Computed values

| Crystal | Space group | System | Theory | Remark | Result |
|---|---|---|---|---|---|
| baddeleyite-type HfO2 | - | (Zr_{Hf}–V_{O}) defect complex, charge 0, on the O site with 4 Hf at 2.14 to 2.25 Å | DFT (r2SCAN) | such values missed their lab check, which had only other elements; the frozen core may make Hf's shifts 10 to 20% too large | initial-state Hf 4f binding-energy shift from the perfect crystal (one atom 2.6 Å from the defect's centre) -0.11 eV; initial-state Hf 4f binding-energy shift from the perfect crystal (one atom 2.7 Å from the defect's centre, the lower in value of 2 sorts there) -0.31 eV; initial-state Hf 4f binding-energy shift from the perfect crystal (one atom 2.7 Å from the defect's centre, the higher in value of 2 sorts there) -0.11 eV; initial-state Hf 4f binding-energy shift from the perfect crystal (one atom 3.8 Å from the defect's centre) -0.02 eV |
| ordered Hf0.5Zr0.5O2 | Pc | V_{Hf}, polar orthorhombic phase, Hf and Zr in alternate (001) planes, charge -4 | DFT (r2SCAN) | such values missed their lab check, which had only other elements; the frozen core may make Hf's shifts 10 to 20% too large | initial-state Hf 4f binding-energy shift from the perfect crystal (mean over 2 atoms 3.5 Å from the defect's centre) -0.76 eV |